{"formula": "NbRuIrZn", "sg": "F-43m", "xc": "r²SCAN", "wavelength at the reflectance minimum [nm]": 520, "reflectance at the dip minimum [%]": 51}
{"formula": "La-Au-In compound LaAu6In", "sg": "#25", "xc": "r²SCAN", "L* (CIELAB colour)": 85, "colour parameter a*": -2, "b* value": 13, "CIELAB chroma C*": 13}
{"formula": "bismuth telluride Bi8Te9", "sg": "#166", "xc": "r2SCAN+rVV10", "DOS at E_F [per eV per atom]": 0.014}
{"formula": "CrIn2SbO8", "sg": "#65", "xc": "r2SCAN+U shifted to the HSE06 gap", "index of refraction along a at a wavelength of 589 nm": 3.54, "n (E ∥ b, λ = 589 nm)": 2.50, "real part of the refractive index for E ∥ c at 589 nm": 3.08}
{"formula": "NH4OCl", "sg": "#14", "xc": "r2SCAN+rVV10", "calculated smallest direct band-gap energy E_g,dir [eV]": 6.27}
{"formula": "zinc platinum oxide Zn2PtO4", "sg": "#95", "xc": "r²SCAN", "binding energy per atom relative to free atoms (SOC included) [eV atom⁻¹]": 4.02}
{"formula": "sodium phosphate monobasic", "sg": "#14", "xc": "r2SCAN shifted to the HSE06 gap", "long-wavelength limit of the optical refractive index n_∞": 1.51, "ε_∞": 2.29, "RI at 589 nm": 1.52, "Δn(λ → ∞)": 0.025, "double refraction for 589 nm light": 0.025, "Abbe's number": 87, "experiment": "refractive index 1.517 (at 589 nm, greatest principal value)"}
{"formula": "nickel zinc germanide Ni9Zn2Ge", "sg": "#123", "xc": "r²SCAN", "occupation n_4p per Ge atom": 3.1, "band center ε_4p − E_F of occupied Ge states [eV]": -4.97}
{"formula": "Ca6Si2NH", "sg": "#14", "xc": "r²SCAN", "occupation n_3p per Si atom": 4.4, "centroid of the occupied Si 3p PDOS (E_VBM = 0) [eV]": -0.90, "occupation n_2p per N atom": 4.9, "centroid of the occupied N 2p PDOS (E_VBM = 0) [eV]": -2.28, "occupation n_1s per H atom": 1.7, "centroid of the occupied H 1s PDOS (E_VBM = 0) [eV]": -4.91}
{"formula": "Mg-Zn compound Mg7Zn5", "sg": "#12", "xc": "r²SCAN", "elastic modulus c44 [GPa]": 17.8, "elastic modulus c55 [GPa]": 31.0, "elastic modulus c66 [GPa]": 34.0, "elastic modulus c15 [GPa]": 9.2, "elastic modulus c25 [GPa]": 5.2, "elastic modulus c35 [GPa]": -1.1}
{"formula": "In-Bi compound In5Bi3", "sg": "#65", "xc": "r2SCAN+rVV10", "mean Bader effective charge Q_B of In [e]": 0.09, "mean Bader effective charge Q_B of Bi [e]": -0.14}
{"formula": "lanthanum plutonium bromide LaPuBr6", "sg": "#148", "xc": "r2SCAN+rVV10", "atomic volume [A^3/atom]": 35.4}